First-principles data

compound	symmetry	case	theory	remark	surface energy γ [J m-2]
Sr₂Gd₅As₅O₂	I4/mmm	(001) face	DFT-r2SCAN	-	0.55
Gd₂VO₂Se₂	R3̄m	(0001) face	DFT-r2SCAN	may be polar	1.32
Na₂MoTe₄O₁₂	C2/c	(110) face, alternative slab cut	DFT-r2SCAN	-	0.33
2H-MoTe₂	P6₃/mmc	(0001) face	r2SCAN+D4	-	0.16
Hg₂Sb₂O₇ pyrochlore	-	(331) face	DFT-r2SCAN	may be polar	1.47
Sc₃Hf₆Ti₃AsTe₂₃	P3	(0001) face	DFT-r2SCAN	-	0.07
CaTa2O6	Pnma	(001) surface	DFT-r2SCAN	-	1.13
Li₃Ca₃RhPd₂	P6̄2m	(112̄1) face	r2SCAN+rVV10	-	0.89
Co2FeSi	F-43m	(111) surface	DFT-r2SCAN	-	2.33
ZnTiN₂	Pm	(010) face	r2SCAN+rVV10	may be polar	2.15
Be2GeCN4	I-4	(102) surface	DFT-r2SCAN	may be polar	2.02
MnScTiO₄	Imma	(001) face	DFT-r2SCAN	-	1.21
Ta₅Zn	P4/mmm	(102) face	DFT-r2SCAN	-	2.66
TiTaN3	C2/m	(100) surface	r2SCAN+rVV10	-	1.10
Ti₈SnO	C222₁	(041) face	DFT-PBEsol	-	2.05
TiSn₂O₄	P4₂/mbc	(110) face	r2SCAN+rVV10	-	0.41
TaPt2	P-3m1	(0001) surface	DFT-r2SCAN	-	1.18
Ti₂ReAl	Fm3̄m	(100) face	DFT-PBEsol	-	2.57
Li₁₁RhMo₆O₂₄	P1	(011̄) face	DFT-r2SCAN	perhaps lowered by a distortion	0.42
pyrite-type RuO₂	-	(111) face	DFT-r2SCAN	-	1.46
Ti₃Si	Pm3̄m	(311) face	DFT-r2SCAN	-	2.09
TiBeGa	P63/mmc	(11-20) surface	DFT-r2SCAN	-	2.18
Cd₁₅Zn₁₆AlPTe₃₁	P1	(011) face	DFT-r2SCAN	-	0.28
ScMgFe2Ir4	P4/mmm	(100) surface	DFT-r2SCAN	-	2.18
ZnH(OH)	P3m1	(10-11) surface	r2SCAN+rVV10	-	0.43
Th₃Pt₃Sb₄	I4̄3d	(321) face	DFT-r2SCAN	may be polar	1.31
InVO₂	C2/m	(001) face	DFT-r2SCAN	-	0.48
ZrOs₂	P6₃/mmc	(112̄0) face	DFT-r2SCAN	-	2.78
LiSrAlN₂	P2₁/c	(100) face	DFT-r2SCAN	-	1.12
Na₂LiSb	F4̄3m	(110) face	r2SCAN+rVV10	perhaps lowered by a distortion	0.48
CdP2O6N2H6	P-3	(01-11) surface	r2SCAN+D4	-	0.41
RhZnAl₂	Cmme	(011) face	DFT-r2SCAN	-	0.98